Calculated properties

fcc/C40 interface with Rh(111) ∥ VSi2(0001), listed from the bottom up, matched at 3:1 surface cells, strained by up to 1.4%, close-packed rows parallel; DFT-r2SCAN (remark: an idealized interface); vertical spacing between the top Rh plane and the bottom VSi2 plane 2.05 Å; d_min(Rh–Si) across the lower Rh/upper VSi2 interface 2.31 Å; d_min(Rh–V) across the lower Rh/upper VSi2 interface 2.55 Å
gas-phase electron-impact dissociative ionization e + GeCl2(NH2)2 → GeCl2(NH2)⁺ + NH2 + 2e; PBE0-D3(BJ)//ωB97X-D3(BJ) (remark: not checked against measurements); thermochemical threshold Eth(0 K) 11.19 eV
cleavage by aqueous HF of the Ge–N bond in a Ge(OH)3-NHGe(OH)3 cluster modeling the oxidized surface of germanium nitride, 3 further explicit waters, etchant at 1 mol/L, associative path; ωB97M-V/C-PCM//B3LYP-D4 (remark: this method missed its lab check); activation free energy at 25 °C (largest rise from the reactants or any earlier minimum) 36.7 kJ/mol; log10 of the pseudo-first-order Eyring rate constant per bond in s⁻¹ at 25 °C and 1 mol/L etchant 6.4
SiO surface species on a Mo5Si3(110) slab with silicon termination; rev-vdW-DF2; d_min(O–Mo), adsorbate O to surface Mo 2.09 Å; minimum Si(ads)-Si(surf) bond distance 2.43 Å; d_min(Si–Mo), adsorbate Si to surface Mo 2.72 Å; intramolecular O–Si bond length of the adsorbed species 1.73 Å
H-covered Si(001)-2×1, reaction Si3H8(g) + H* → SiH3* + Si2H6(g) (exchange with a surface group; the molecule's Si atom gives one of its own H atoms to the leaving group, and takes the surface's) at a surface Ge atom next to Ge, 2.36 nm² cell; transition-state theory on HSE06-D3(BJ)//r²SCAN+rVV10 (remark: not checked against measurements); lg(r/s⁻¹) per free surface site, gas → TS, 1 Torr, 400 °C -8.4; lg(r/s⁻¹) per free surface site, gas → TS, 1 Torr, 600 °C -6.1; lg(r/s⁻¹) per free surface site, gas → TS, 1 Torr, 800 °C -4.5; lg(r/s⁻¹) per free surface site, gas → TS, 1 Torr, 1000 °C -3.5; log10 k (s⁻¹) for barrier crossing from the adsorbed state, 400 °C -1.1; log10 k (s⁻¹) for barrier crossing from the adsorbed state, 600 °C 2.2
a Si dangling bond (backed by two Ge and one O) near the interface of HfO2/SiO2 on Si0.75Ge0.25(001) strained to Si, 0.4 Å into the Si0.75Ge0.25 from interface 4, the lower (001) face of Si0.75Ge0.25 against SiO2, total charge 0, reaction: Si-F + H2O → Si-OH + HF; RPBE + transition-state theory with a kT/h prefactor (remark: one path at one site in one model; not checked against measurements); order of magnitude, log10(k/s⁻¹), of the forward rate with zero-point vibrational energy correction at 125 °C -15.7; order of magnitude, log10(k/s⁻¹), of the forward rate with zero-point vibrational energy correction at 400 °C -3.8; log10 of the ZPE-corrected reverse rate constant in s⁻¹ at 125 °C 8.6; log10 of the ZPE-corrected reverse rate constant in s⁻¹ at 400 °C 10.6
amorphous HfO2 on amorphous InGaZnO4, Hf atom (bonded to 4 O at 1.95 to 2.01 Å and 1 F at 2.30 Å; bonded to the added F; 1.4 Å into the amorphous HfO2 from the interface) at an O vacancy with added F (charge +1; 0.8 Å into the amorphous InGaZnO4 from the interface) in a stack; PBEsol ΔSCF on HSE06 geometries (remark: atoms' shifts narrowly missed their lab check; one small model of the interface; includes a wider rearrangement of the stack; atoms move off their sites; the frozen core made Hf's shifts 21% too large in test molecules); ΔBE(Hf 4f) vs. the interior mean of defect-free amorphous HfO2 0.35 eV; initial-state contribution to the Hf 4f core-level shift relative to the mean line position inside defect-free amorphous HfO2 0.20 eV; Hf 4f final-state shift, referenced to the mean peak position in the interior of the pristine amorphous HfO2 0.15 eV
a-InGaZnO (In:Ga:Zn = 4:2:3), O atom (bonded to 2 In and 1 Ga at 1.88 to 2.11 Å), defect-free, quenched sample 1; LAK on r²SCAN geometries (remark: such values missed their lab check; a learned potential made the glass); electric quadrupole coupling constant C_Q of the O-17 nucleus 3.92 MHz
a-In2O3, O atom (bonded to 4 In at 2.13 to 2.28 Å), defect-free, quenched sample 2; r²SCAN with semicore states (remark: such values missed their lab check; a learned potential made the glass); electric quadrupole coupling constant C_Q of the O-17 nucleus -1.49 MHz
δ-Ga3Ni5, with the a axis shorter than b; r²SCAN + SOC (remark: not checked against measurements); AFS (sum of spin-up and spin-down) 23.4 Å⁻²; mean Fermi velocity vF 4.37 ×10⁵ m/s; g(EF), electronic density of states per atom at the Fermi level 0.472 states/(eV atom)
Me-amd adsorbed on Al-terminated RuAl(100), Me-amd: N,N'-dimethylacetamidinate; rev-vdW-DF2 (remark: this method missed its lab check); formation energy relative to CH4(g), NH3(g) and H2(g) 2.09 eV
neutral Zr atom interacting with a neutral Mo atom in vacuum, lowest electronic state found, head-on collision, by centre-of-mass energy; scalar-relativistic r²SCAN (remark: not checked against measurements); distance of closest approach at 1000 eV 0.661 Å; distance of closest approach at 3000 eV 0.4704 Å
As-substituted 2H-WS2 (P63/mmc, 2.08% of S replaced, N_As = 7.7×10²⁰ cm⁻³), bulk layered crystal, periodic array of neutral dopants, at the undoped r2SCAN+rVV10 lattice, no spin-orbit coupling; LAK on r²SCAN+rVV10 geometries (remark: not checked against measurements); εv − εF 0.417 eV; εc − εF 1.546 eV
amorphous In-Ga-Zn oxide (In:Ga:Zn = 3:1:1), O atom (neighbours Ga at 1.83 Å (which has 3 O), In at 2.10 Å (6 O), In at 2.21 Å (5 O); 3.01 Å from the defect) at an O vacancy (charge +1; the missing O was bonded to 2 In, 1 Ga and 1 Zn; nearest metals Ga at 1.6 Å, In at 2.2 Å, In at 2.3 Å, Zn at 2.6 Å and Ga at 3.2 Å); LAK on r²SCAN geometries (remark: a learned potential made the glass; the structure isn't a minimum in HSE06; it may ionize in a larger cell; this form is never the stable one in HSE06); l = 0 component of the spin population in the atom's PAW augmentation sphere 0.005 electrons; on-site p spin magnetisation within the PAW radius 0.047 electrons
perovskite SrTiO3 with 1 Ti replaced by Zr in a supercell of 4 formula units, (111) film clamped to the lattice of SrRuO3, space group P1; DFT-PBEsol (remark: not checked against measurements; for one orientation of the dopants); strain energy relative to the unstrained cell 16.6 meV per formula unit; mean in-plane stress (positive for tension) -3.6 GPa; biaxial misfit strain (+ tensile, − compressive) -1.20 %
C14 Be2Re, (10-11) top surface, current along [-12-10], single crystal with fully diffuse surfaces; r²SCAN + a Boltzmann size-effect model (remark: not checked against measurements; its bulk resistivity comes from a calculation that missed its lab check); resistivity at 295 K for a film thickness of 5 nm 28.0 μΩ cm; resistivity at 295 K for a film thickness of 10 nm 22.6 μΩ cm; resistivity at 295 K for a film thickness of 20 nm 19.8 μΩ cm
neutral Cr atom interacting with a neutral Ba atom in vacuum, lowest electronic state found, relative to the separate atoms; scalar-relativistic PBE0 (remark: not checked against measurements); two-body interaction energy at 2.2 Å separation 1.293 eV; two-body interaction energy at 2.4 Å separation 0.625 eV; two-body interaction energy at 2.6 Å separation 0.225 eV; two-body interaction energy at 2.8 Å separation -0.206 eV
Ti(NH2)3⁻ formation through loss of neutral NH2 in DEA to gaseous Ti(NH2)4; B2GP-PLYP-D3(BJ)//ωB97X-D3(BJ) (remark: not checked against measurements; a ground state's spin is unsure); thermochemical threshold Eth(0 K) 3.95 eV
Ni/Si-terminated NiSi(111) with adsorbed CH2NH; r²SCAN+rVV10//rev-vdW-DF2 (remark: the same calculation in rev-vdW-DF2 missed its lab check); adsorption energy (negative values indicate binding) -2.77 eV; formation energy relative to CH4(g), NH3(g) and H2(g) -0.09 eV
alpha-Al2O3 [R-3c, #167], phosphorus substituting for aluminum, net spin 0 μB at charge +2 and 1 μB at charge +1; DD-r²SCAN (remark: one charge is never the lowest (negative U); the carrier changes its orbital on the way; such barriers missed their lab check, and real ones can be far lower); ΔEb for e⁻ capture (Marcus), initial charge state +2 0.06 eV; classical thermal barrier for hole capture from the 1D configuration-coordinate model, starting charge state +1 1.83 eV; Marcus activation energy for hole capture by the defect in charge state +1 0.69 eV
monoclinic Ga2O3, nickel substituting for gallium, charge 0, spin 1/2, on the Ga site with 6 O at a mean 2.00 Å, about C1 symmetry, nucleus: Ga with 6 O at 1.90 to 2.12 Å, 3.04 Å from the atom with the most spin; DD-PBE0 on HSE06 geometries; nuclear quadrupole coupling constant (NQCC) of gallium-69 13.8 MHz; N↑ − N↓ in the atom's Voronoi cell 0.000 electrons
2H-MoSe2, copper in an interstitial position, with the pure elements as reservoirs; DFT-HSE06 (remark: a lower state may be missing; not checked against measurements); formation energy with the Fermi level at midgap 1.10 eV; lowest-formation-energy charge state at midgap 1 e; formation energy E_f of the defect with charge +1 for a Fermi level at the top of the valence band 0.39 eV; formation energy E_f of the defect with charge 0 for a Fermi level at the top of the valence band 1.56 eV
gas-phase reaction Mg(OEt)2 → Mg(OEt) + OEt; ωB97M-V//PBE0-D3(BJ) (remark: not checked against measurements); DH_298 (bond dissociation enthalpy) 391.5 kJ/mol; reaction free energy at 298 K and 1 bar 341 kJ/mol; reaction free energy at 500 K and 1 bar 305 kJ/mol; reaction free energy at 700 K and 1 bar 267 kJ/mol
dissociation of CH3CH2C* into CH3CHC* and H* on Si-terminated hexagonal MoSi2(10-11); rev-vdW-DF2 (remark: this method missed its lab check); barrier height from the adsorbed reactant to the transition state 0.34 eV